Calculated properties

* hydroxylated m-HfO2(-111) with 2.3 terminal and 2.3 bridging OH per nm², reaction O-H* + BBr3 → O-BBr2* + HBr (first ligand exchange), 1.31 nm² cell: HSE06-D3(BJ)//r2SCAN+rVV10 (remark: r2SCAN+rVV10 missed its lab check on barriers; a higher saddle may lie on the way; a lower path may exist; the path ends above the lowest product, and the step's own rise may be far lower; the products lie above the transition state; the saddle covers only a later part of the step) largest energy rise from any state to any later state along the reaction coordinate, including product desorption 1.79 eV
* outward diffusion of H at the Si/Ti-terminated C54-TiSi2(131) surface, axes a < b < c, 1.4 H atoms/nm², from its most stable site 2.15 to 4.3 Å deep to that up to 2.15 Å deep: BEEF-vdW on rescaled rev-vdW-DF2 geometries (remark: not checked against measurements) overall ΔE‡ (no ZPE correction) 0.38 eV